substitutional B_Ge near the interface of GeO2 with an Ge(001) substrate, 3.6 Å into the Ge from interface 1; r2SCAN (remark: one site in one model; shallow levels aren't counted); most stable charge state over the full Ge bandgap: -1 e